Simulation summary

alpha-NaFeO2-type SrHfN2 | rev-vdW-DF2 | E_form: -1.56 eV per atom
orthorhombic Ba3Pd6In5 in Immm | anisotropic Eliashberg theory in r²SCAN | r2SCAN superconducting critical temperature from the anisotropic Eliashberg equations with any spin–orbit coupling (SOC) correction applied: 0.9 K
Cu2In2SeS3 in C2, (001) surface | r2SCAN | γ_surf: 0.50 J m-2
orthorhombic MgBe2Te3 in Imm2 | r²SCAN+rVV10 | E_form: -0.61 eV per atom
monoclinic Ni2Ru in C2/m | r2SCAN | shear modulus of elasticity: 116 GPa | tensile modulus: 300 GPa
tetragonal Ga4GeSb2Te in I-42m | r2SCAN | calculated E_gap: 0.49 eV
Pd3Bi2S2 in I213, (110) surface | r2SCAN | γ_surf: 0.59 J m-2
TiSi2O6 in C2/c | r2SCAN | Debye average elastic wave velocity (v_m): 5.25 km s⁻¹ | maximum speed of sound in any direction: 8.69 km s⁻¹ | minimum acoustic velocity v_min over all propagation directions: 4.30 km s⁻¹ | polycrystalline specific acoustic impedance ρv_L: 25.8 MRayl | Cahill's glass limit of the phonon thermal conductivity at 300 K: 1.42 W/m·K
orthorhombic Sb3AsS6(012) slab in Pmc2_1 | r²SCAN+rVV10 | γ_surf: 0.29 J m-2
MgCdGe2P4 in I-4 | HSEsol, of the electrons alone, at long wavelengths | birefringence δ: 0.032 | index of refraction: 2.996
VFe14Al in Cmmm | r2SCAN | mass per unit volume: 7.49 g/cm^3 | E_hull (compound itself excluded from the hull): 16 meV per atom | E_coh: 4.67 eV per atom | DOS at E_F: 0.54 per eV per atom
cubic In4AsP3(210) slab in P-43m | r2SCAN | γ_surf: 0.90 J m-2
monoclinic Ba2BiTaO6 | r2SCAN | static dielectric constant ε_0: 107.5
tetragonal Ti2Ta2In in I4/mmm | PBEsol | E_form: -0.14 eV per atom
SrRu2O6 in P-31m | derived from displacements and Berry phases for the dielectric response (r²SCAN) | lowest polar transverse optical phonon frequency ω_TO: 127 cm⁻¹
monoclinic hafnium triselenide (HfSe3) in P2_1/m, temperature: 300, mass of: Se, mass: 32.1 | Boltzmann equation in r²SCAN+rVV10, with Se's mass set to 32.1 | relative coherence contribution to the lattice thermal conductivity at 300 K (BTE, r2SCAN, one element's mass changed): 1.82 % | Γ_4ph/Γ_total of heat-carrying phonons at 300 K (r2SCAN, BTE, mass of one element changed): 10.3 % | mean free path Λ_50 at which the normalized cumulative κ_lat reaches 0.5 (r²SCAN BTE, one element's mass modified, T = 300 K): 58.3 nm | BTE-calculated LTC along the a axis at 300 K using r2SCAN with one element assigned a different mass: 6.31 W/m·K | κ_L along b at 300 K (r2SCAN, phonon BTE, modified mass for one element): 13.22 W/m·K | phonon thermal conductivity in the c direction at 300 K from the BTE with r2SCAN force constants and one element assigned a different mass: 1.15 W/m·K